Calculated properties

r²SCAN gives LiFeTi2O6 (space group #146) (remark: not the ground state) an elastic constant C33 of 264.4 GPa, an elastic constant C44 of 65.51 GPa, a largest single-site spin moment (m_max) of 4.017 Bohr magnetons, a Hill-averaged Poisson ratio of 0.290, a longitudinal sound speed in the polycrystalline material of 7.996 km/s and a polycrystalline shear wave velocity of 4.351 km/s.

HSE predicts that the BeZn2Te3(11-20) surface (space group #156) (8.4 Å film) has a mean nearest-neighbor separation of 2.507 Å, a z_max − z_min of the slab's atomic positions of 7.007 Å and a shortest interatomic distance of 2.377 Å.

rVV10 predicts that neutral tin on the selenium site (next to 2 Hf and 1 Sn) in a sheet of HfSn2S3Se3 (27-atom cell) has a calculated largest Eg near the Fermi energy of 0.538 eV and a calculated electronic gap between occupied and empty levels of 0.094 eV.

HSE gives Co substituting for Ni in Y3NiAl3 (space group P-1) (1 in 4) an energy of substitution of 0.98 eV.

PET-MAD-S 1.6 (machine-learned potential) gives a neutral Si-on-Ga antisite in PtGaSi (space group P4/nmm) (24-atom cell, from the pure elements) an E_f of 0.33 eV.

r²SCAN gives strontium incorporated on the potassium sublattice (site 2 of 3) in RbK3Au2P2 (space group #6) (1 in 12) (remark: doubtful) an energy of substitution of 0.27 eV.

SCAN+rVV10 predicts that gold incorporated on the indium sublattice (site 1 of 2) in bixbyite indium sesquioxide (space group #206) (1 in 16) has a cell spin magnetic moment of 2 Bohr magnetons and a largest single-site spin moment (m_max) of 0.905 Bohr magnetons.

r²SCAN gives tungsten incorporated on the vanadium sublattice in MgV2O5 (space group #63) (1 in 12) (remark: doubtful) a cell spin magnetic moment of 11 Bohr magnetons.

LDA gives ZrTiTe3 (space group #11) (remark: doubtful: it includes the strain energy of another functional's geometry) an E_f of -0.83 eV atom⁻¹.

PET-OMat-S (machine-learned potential) gives In3P2As (space group #25) a cell volume per atom of 27.5 Å3/atom.

HSE predicts that Zr3W3N4 (space group #5) has a D(E) averaged from about 0.2 eV below to about 0.2 eV above EF of 0.344 states/eV per atom.

r²SCAN gives lutetium incorporated on the barium sublattice in BaCuP2O7 (space group #2) (1 in 4) a largest single-site spin moment (m_max) of 0.651 Bohr magnetons.

HSE predicts that ThCrS3 (space group #62) (remark: not the ground state; doubtful) has a calculated band gap of 0.36 eV.

HSE gives the Ti4In(010) surface (space group #71) (3.9 Å film) a calculated band gap of 0.00 eV.

mBEEF gives the (001) surface of Hf2Sn (space group I4/mmm) (9.6 Å film) a workfunction of 3.84 eV.

GGA-PBEsol gives the LaRuSbO6(11-20) surface (space group #149) (10.5 Å film) an ionization energy of 4.94 eV.

r²SCAN predicts that the neutral rhodium self-interstitial in half-Heusler HfRhAs (space group #216) (24-atom cell) has a maximum host-atom displacement of 0.075 Å.

optPBE-vdW gives the neutral zinc self-interstitial in MgZn2SeTe2 (space group #156) (24-atom cell, from the pure elements) (remark: doubtful: it includes the strain energy of another functional's geometry) an E_f of 2.10 eV.

r²SCAN+D3(BJ)-ATM predicts that the Ca2ZnO3(001) surface (space group #71) (14.5 Å film) has an E_vac − E_CBM of 1.13 eV.

r²SCAN predicts that tin incorporated on the tantalum sublattice (16-fold site) in Ta3Nb3Co7 (space group #160) (1 in 12) has a unit-cell edge length a of 4.841 Å, a unit cell dimension c of 25.91 Å, an average distance from the impurity site to the 16 nearest atoms of 2.869 Å and an atomic volume change ΔΩ/Ω0 of 0.321 %.

r²SCAN predicts that the Ag4Cu5(001) surface (space group #2) (11.6 Å film) has a mean nearest-neighbor separation of 2.550 Å, a z_max − z_min of the slab's atomic positions of 10.77 Å and a shortest interatomic distance of 2.453 Å.

WC predicts that the (100) surface of PtAgCu2 (space group I4/mmm) (8.0 Å film) (remark: doubtful: it includes the strain energy of another functional's geometry) has a specific surface energy of 1.86 J m-2.

HSE gives the Y2RuCo(110) surface (space group #225) (9.4 Å film) a D(E) averaged from about 0.2 eV below to about 0.2 eV above EF of 0.521 states/eV per atom, a spin polarization near the Fermi level of -16.75 % and a largest single-site spin moment (m_max) of 1.825 Bohr magnetons.

WC predicts that iridium incorporated on the silicon sublattice (site 1 of 2) in silicon(IV) oxide (space group #72) (16.7% Ir) has a cell spin magnetic moment of 1 Bohr magnetons and a largest single-site spin moment (m_max) of 0.388 Bohr magnetons.

HSE predicts that a neutral As vacancy (site 3 of 3) in Ga6NP2As3 (space group C2) (36-atom cell) has a calculated largest Eg near the Fermi energy of 0.202 eV and a calculated electronic gap between occupied and empty levels of 0.000 eV.

vdW-DF2 predicts that cobalt incorporated on the copper sublattice in stannite CZGeSe (space group #121) (1 in 8) (remark: doubtful: it includes the strain energy of another functional's geometry) has an energy of substitution of 0.23 eV.

r²SCAN+SOC predicts that arsenic incorporated on the germanium sublattice (6-fold site) in TiV3C2Ge2 (space group #156) (1 in 8) has a D(E) averaged from about 0.4 eV below to about 0.4 eV above EF of 0.540 states/eV per atom.

GGA-PBEsol gives manganese incorporated on the vanadium sublattice (next to 3 Ge and 7 Si) in V2Mo2Ge3Si5 (space group #38) (1 in 6) a D(E) averaged from about 0.4 eV below to about 0.4 eV above EF of 0.339 states/eV per atom.

mBEEF gives germanium incorporated on the tin sublattice in Ag7Sn (space group #225) (1 in 4) (remark: doubtful) a D(E) averaged from about 0.4 eV below to about 0.4 eV above EF of 0.284 states/eV per atom.

r²SCAN predicts that neutral gallium on the tungsten site in WCo2Ga (space group #123) (32-atom cell) has a mean outward NN displacement Δr around the defect of -0.005 Å and a maximum host-atom displacement of 0.024 Å.

r²SCAN-L predicts that the Y4Ir2Pd(10-11) surface (space group #166) (12.3 Å film) has a workfunction of 2.87 eV.

r²SCAN predicts that Cu4Sn3Bi (space group #25) has a D(E) averaged from about 0.4 eV below to about 0.4 eV above EF of 0.346 states/eV per atom.